First-principles data

- Ba2YPdO6 in Fm-3m: MACE-MPA-0 (machine-learned potential) average volume per atom 15.2 Å³/atom
- ZrPdAuZn in F-43m: WC D(E) averaged from about 0.2 eV below to about 0.2 eV above E_F 0.623 states/eV per atom, mean carrier speed at the Fermi energy 5.024 10⁵ m/s
- BaSbAsO6 in P312: OFR2 average volume per atom 14.7 Å³/atom
- LuScAu2O6 in P2/m, +3% biaxial strain in the (100) plane: r2SCAN lowest zone-center optical phonon frequency (negative if imaginary) 57.77 cm-1
- Mg2CdHgTe4 in P3m1: SevenNet-l3i5+D3(BJ) (machine-learned potential) E_form -0.51 eV atom⁻¹
- In3AlN2SbP in Cm: r2SCAN calculated bandgap 0.00 eV
- PbZnSe2 in Pmn21: r2SCAN average electron effective mass 0.47 m_e
- Ta2Ru2VN5 in P-6m2: HSE06 (remark: doubtful: it includes the strain energy of another functional's geometry) E_form -0.29 eV atom⁻¹
- MoZn2Ga in P4/mmm: PBEsol D(E) averaged from about 0.2 eV below to about 0.2 eV above E_F 0.666 states/eV per atom, mean carrier speed at the Fermi energy 3.280 10⁵ m/s, modulus of rigidity (Hill average) 62.27 GPa, modulus of elasticity (Hill average) 164.8 GPa, C11 198.6 GPa, C12 152.4 GPa
- CdHgZnTe3 in Imm2: r2SCAN E_form -0.43 eV atom⁻¹
- LaAgTe in P4/nmm: HSE06 average volume per atom 29.8 Å³/atom
- Pb2Si in I-4m2: PET-OMat-S (machine-learned potential) E_form 0.41 eV atom⁻¹